DFT results

OsSi (Pm-3m), free-standing 0.94 nm diameter [111] nanowire, 28 atoms per repeat, as Os14Si14, 300 K, current along the wire by DFT (r2SCAN) (remark: not checked against measurements) -> conductance in the ballistic limit (Fermi energy shifted by -0.2 eV) 7.01 G₀, conductance in the ballistic limit (Fermi energy shifted by -0.1 eV) 7.48 G₀, conductance in the ballistic limit (Fermi energy shifted by +0.1 eV) 5.73 G₀, conductance in the ballistic limit (Fermi energy shifted by +0.2 eV) 4.57 G₀
α-quartz SiO2 (P3221), Zr on Si's site next to interstitial O, net spin 1 μB at charge +1 and 0 μB at charge 0 by hybrid DFT (HSE06) (remark: it has rearranged away from the named sites; one vibration describes it poorly; such barriers missed their lab check, and real ones can be far lower) -> Marcus barrier for electron capture in charge state +1 1.53 eV, classical h⁺ capture barrier (CCD curve crossing, q$_{initial}$ = 0) 0.02 eV, activation barrier for capture of a hole at charge 0, Marcus model 0.06 eV
t-ZrO$_2$ (110) slab in vacuum (P42/nmc, 6 cation layers), hkl for a 3.6 × 3.6 × 5.2 Å cell, surface substitution of 1 × (2 N for 3 O) per 26 Å² cell per side by HSE06 on r2SCAN+rVV10 geometries (remark: this method missed its lab check; it may have no barrier to the lower form; only metastable; the k-mesh can miss a band edge) -> bulk-referenced ionization potential (average of the two surfaces) 9.04 eV
fluorinated wurtzite ZnO(10-10), with 11.9 F per nm², Cl atom (bonded to 2 Zn of the surface) of reacted TaCl5 (split into Cl4Ta (on F, O and Zn) and Cl (on Zn)), coverage 0.75 per nm² by PBEsol ΔSCF on r2SCAN+rVV10 geometries (remark: not checked against measurements; the surface is metastable, as it has a lower form; other products may be lower) -> Cl 2p3/2 core-electron binding-energy shift relative to molecular TaCl$_5$ in the gas phase, Cl bound to Ta, mean over 5 atoms -0.59 eV
aqueous-phase rupture of the Ge–Si linkage in GeH$_2$(OH)-SiH$_3$, a cluster mimicking SiGe, by HF$_2$⁻ in the presence of NH$_4$⁺, microsolvated by 3 additional H2O, c(preassociated etchant) = 1 mol/L, direct path without an adduct by r2SCAN-D4/SMD//B3LYP-D4 (remark: this method missed its lab check) -> Gibbs energy change ΔG for forming the prereaction complex from the separated reactants at 25 °C 18.0 kJ mol⁻¹, ΔG$_{TS}$ vs. isolated reactants (Ge–F formation + Ge–Si scission + H transfer, T = 25 °C) 142.8 kJ mol⁻¹, Gibbs free energy of the product complex relative to the separated reactants at 25 °C -12.7 kJ mol⁻¹
bare Cu(100), ordered monolayer of the carboxylic acid C12H22O2 (R-COOH → RCOO* + ½ H2, R = undec-10-enyl), 4.51 molecules per nm², 2 per cell by optB88-vdW on rev-vdW-DF2 geometries (remark: not checked against measurements) -> energy of reaction per attached molecule starting from the unfunctionalised substrate and the gas (negative if downhill) -2.20 eV
HCl on NiSi$_2$(111) with Si termination and an Cl precoverage of 8.7 per nm², surface cell area 1.15 nm² by r2SCAN+rVV10//rev-vdW-DF2 (remark: the same calculation in rev-vdW-DF2 missed its lab check on clean surfaces; the surface itself rearranges) -> adsorption energy, with more negative values meaning stronger binding -0.20 eV, change in adsorption energy relative to the clean surface (positive = weaker binding) 0.00 eV
amorphous In-Ga-Zn oxide (In:Ga:Zn = 1:3:6), O atom (bonded to 1 Ga and 2 Zn at 1.87 to 2.01 Å), defect-free, quenched sample 5 by DFT (r2SCAN) (remark: such values missed their lab check; a learned potential made the glass) -> nuclear quadrupole coupling constant C_Q of ¹⁷O -5.32 MHz, asymmetry parameter η of the electric field gradient tensor 0.88
the second transition state in the aqueous cleavage of the Si-Si bond of SiH(SiH3)2-SiH3 (a cluster model of silicon) by F⁻, 1 further explicit water, etchant at 1 mol/L, associative path; at this point: Si-Si breaks by B3LYP-D4/C-PCM -> d(Si–Si) for the bond to the leaving group 4.100 Å, magnitude of the unstable-mode frequency 49 cm^-1
cobalt interstitial in hydrogenated SiCN glass, 21 at.% hydrogen, net charge +3, Fermi energy at midgap, cell average over ground-state sites by DFT (r2SCAN) (remark: not checked against measurements; the glass is a bond-switching model; the guest binds to a flaw of the glass in some cells; the glass settled further in some cells) -> E$_{sol}$ (ref. bulk Co) 4.47 eV, solution energy relative to a free cobalt atom -0.15 eV
diffusion of H on interstitial sites along the (011) twin boundary in TiSi$_2$ of C54 type, axes ordered a < b < c by RPBE (remark: not checked against measurements) -> energy of the defect at the boundary minus that of the same defect in bulk TiSi$_2$ -0.43 eV
non-crystalline In-Zn oxide of metal composition In:Zn = 5:1, O atom (bonded to 3 In; to 4 In without the defect; 2.98 Å from the defect) at an O vacancy holding two H (charge +2; as one H on metal and a hydroxyl; the missing O was bonded to 2 In and 1 Zn; nearest metals Zn at 1.8 Å, In at 2.2 Å, In at 2.5 Å, In at 3.4 Å and In at 3.4 Å) by DFT (r2SCAN) (remark: such values missed their lab check; a learned potential made the glass) -> nuclear quadrupole coupling constant C_Q of ¹⁷O 4.48 MHz, asymmetry parameter η of the electric field gradient tensor 0.45
MgZn7Se8 (F-43m), interstitial P, an ordered alloy by DD-RSH-CAM (remark: a lower state may be missing; a charge may not be stable; this method missed its lab check on levels) -> ZPL energy for hole capture by the 0 charge state 1.79 eV, lattice relaxation energy for hole capture by the 0 charge state 1.19 eV, emission peak energy for radiative hole capture in charge state 0 0.60 eV, photoluminescence linewidth at 300 K for recombination of a valence-band hole with the defect in charge state 0 0.59 eV
InGaZnO$_4$:Ge (R3m, 25% substitution on the Zn site, [Ge] = 3.1×10²¹ cm⁻³), layered Ga/Zn ordering, periodically repeated neutral impurities of C$_s$ symmetry, r2SCAN lattice of the pure host crystal, spin-orbit coupling not included by LAK on r2SCAN geometries (remark: not checked against measurements; the host is distorted throughout the cell; the valence band edge is ill-defined) -> computed mean in-gap impurity-band position ⟨E$_{IB}$⟩ − E$_{VBM}$ 1.57 eV, computed onset of the in-gap impurity band (VBM set to zero) 0.88 eV, computed upper edge of the in-gap impurity band relative to the VBM 1.77 eV, filling factor of the impurity band within the energy gap 100 %, in-gap IB weight on Ge 32 %, weight of the in-gap impurity band on the neighbors of Ge 50 %
monoclinic Ga$_2$O$_3$, substitutional Al impurity at the Ga site next to a substitutional Zn impurity at the Ga site (Al$_\text{Ga}$–Zn$_\text{Ga}$), charge 0, spin 1/2, on the Ga site with 4 O at a mean 1.84 Å and the Ga site with 6 O at a mean 2.00 Å, about C1 symmetry, nucleus: Ga with 4 O at 1.83 to 1.87 Å, 3.26 Å from the atom with the most spin by hybrid DFT (HSE06) -> ⁶⁹Ga quadrupolar coupling constant C$_Q$ 19.6 MHz, η$_Q$ 0.70, spin density integrated over the atom's Voronoi cell -0.002 electrons, net s-electron spin within the atom's projector augmented-wave sphere -0.001 electrons, PAW-sphere p spin population of the atom -0.002 electrons, atomic d spin population ρ$_d$ (PAW sphere) 0.001 electrons
6-layer stack of BN in Ab Bc Ca Ab Bc Ab stacking, stacking notation starts at the bottom, capitals mark anions by HSE06 on r2SCAN+rVV10 geometries (remark: not checked against measurements) -> computed band gap 5.3 eV